Simulation summary

HoRu2SiC (Cmcm) | DFT (r2SCAN) | states at the Fermi level per eV per atom of its element (Ho 5d): 0.39 | states at the Fermi level per eV per atom of its element (Ru 4d): 0.66 | states at the Fermi level per eV per atom of its element (Si 3p): 0.16 | states at the Fermi level per eV per atom of its element (C 2p): 0.14
Nb<sub>4</sub>GaC<sub>2</sub>S (No. 187) | DFT (r2SCAN) | states at the Fermi level per eV per atom of its element (Nb 4d): 0.53 | states at the Fermi level per eV per atom of its element (Ga 4s): 0.032 | states at the Fermi level per eV per atom of its element (Ga 4p): 0.14 | states at the Fermi level per eV per atom of its element (C 2p): 0.077 | states at the Fermi level per eV per atom of its element (S 3p): 0.095
K<sub>3</sub>Pb<sub>2</sub>NpSe<sub>6</sub> (No. 12) | r2SCAN+rVV10 | states at the Fermi level per eV per atom of its element (Pb 6s): 0.24 | states at the Fermi level per eV per atom of its element (Pb 6p): 0.024 | states at the Fermi level per eV per atom of its element (Np 6d): 0.075 | states at the Fermi level per eV per atom of its element (Np 5f): 0.76 | states at the Fermi level per eV per atom of its element (Se 4p): 0.37
Ba<sub>2</sub>Pd<sub>6</sub>ZnAs (No. 12) | DFT (r2SCAN) | states at the Fermi level per eV per atom of its element (Ba 5d): 0.18 | states at the Fermi level per eV per atom of its element (Pd 4d): 0.29 | states at the Fermi level per eV per atom of its element (Zn 3d): 0.013 | states at the Fermi level per eV per atom of its element (As 4s): 0.021 | states at the Fermi level per eV per atom of its element (As 4p): 0.92
Ba<sub>3</sub>Ag<sub>3</sub>Au (No. 12) | DFT (r2SCAN) | states at the Fermi level per eV per atom of its element (Ba 5d): 0.91 | states at the Fermi level per eV per atom of its element (Ag 4d): 0.028 | states at the Fermi level per eV per atom of its element (Au 5d): 0.048
Mn<sub>2</sub>CoInN (No. 123) | DFT (r2SCAN) | states at the Fermi level per eV per atom of its element (Mn 3d): 0.31 | states at the Fermi level per eV per atom of its element (Co 3d): 0.52 | states at the Fermi level per eV per atom of its element (In 5s): 0.017 | states at the Fermi level per eV per atom of its element (In 5p): 0.15 | states at the Fermi level per eV per atom of its element (N 2p): 0.083
BaRh2Al5 (Immm) | DFT (r2SCAN) | states at the Fermi level per eV per atom of its element (Ba 5d): 0.43 | states at the Fermi level per eV per atom of its element (Rh 4d): 0.39 | states at the Fermi level per eV per atom of its element (Al 3p): 0.36
Nb15MoO41 (C2) | DFT (r2SCAN) | states at the Fermi level per eV per atom of its element (Nb 4d): 0.001 | states at the Fermi level per eV per atom of its element (Mo 4d): 0.002 | states at the Fermi level per eV per atom of its element (O 2p): 0.13
La<sub>2</sub>CuGa (No. 123) | DFT (r2SCAN) | states at the Fermi level per eV per atom of its element (La 5d): 0.97 | states at the Fermi level per eV per atom of its element (La 4f): 0.11 | states at the Fermi level per eV per atom of its element (Cu 3d): 0.13 | states at the Fermi level per eV per atom of its element (Ga 4s): 0.037 | states at the Fermi level per eV per atom of its element (Ga 4p): 0.49
Mg16TiAl12 (I-43m) | DFT (r2SCAN) | states at the Fermi level per eV per atom of its element (Ti 3d): 2.18 | states at the Fermi level per eV per atom of its element (Al 3p): 0.33
Ni3Rh3Cu (P63/m) | DFT (r2SCAN) | states at the Fermi level per eV per atom of its element (Ni 3d): 1.36 | states at the Fermi level per eV per atom of its element (Rh 4d): 0.97 | states at the Fermi level per eV per atom of its element (Cu 3d): 0.34
Sc5ZrSb6 (C2/m) | r2SCAN+rVV10 | states at the Fermi level per eV per atom of its element (Sc 3d): 0.32 | states at the Fermi level per eV per atom of its element (Zr 4d): 0.69 | states at the Fermi level per eV per atom of its element (Sb 5s): 0.002 | states at the Fermi level per eV per atom of its element (Sb 5p): 0.085
MnSn<sub>3</sub> (No. 64) | DFT (r2SCAN) | states at the Fermi level per eV per atom of its element (Mn 3d): 0.57 | states at the Fermi level per eV per atom of its element (Sn 5s): 0.057 | states at the Fermi level per eV per atom of its element (Sn 5p): 0.36
Ta<sub>2</sub>MoS<sub>6</sub> (No. 12) | r2SCAN+rVV10 | states at the Fermi level per eV per atom of its element (Ta 5d): 0.26 | states at the Fermi level per eV per atom of its element (Mo 4d): 0.84 | states at the Fermi level per eV per atom of its element (S 3p): 0.14
Pb2Sb2O7 (Fd-3m) | DFT (r2SCAN) | states at the Fermi level per eV per atom of its element (Pb 6s): 0.51 | states at the Fermi level per eV per atom of its element (Pb 6p): 0.046 | states at the Fermi level per eV per atom of its element (Sb 5s): 0.060 | states at the Fermi level per eV per atom of its element (Sb 5p): 0.004 | states at the Fermi level per eV per atom of its element (O 2p): 0.38
TiMn<sub>2</sub>C (No. 129) | DFT (r2SCAN) | states at the Fermi level per eV per atom of its element (Ti 3d): 0.43 | states at the Fermi level per eV per atom of its element (Mn 3d): 0.43 | states at the Fermi level per eV per atom of its element (C 2p): 0.084